{"formula": "ordered AlTe₀.₅Se₀.₅", "case": "2D form, two layers, parallel, Se over Al", "xc": "PBEsol+D3(BJ)", "remark": "doubtful", "E_vac − E_CBM [eV]": 3.88}
{"formula": "NiPtFeMn", "sg": "P4mm", "xc": "GGA-PBE", "remark": "doubtful: it includes the strain energy of another functional's geometry", "heat of formation [eV atom⁻¹]": -0.09}
{"formula": "BiSnCuPd", "sg": "P3m1", "xc": "GGA-PBEsol", "volume per atom [Å³/atom]": 20.3}
{"formula": "NbZrN₂", "sg": "P-6m2", "xc": "r²SCAN", "calculated E_g [eV]": 0.00}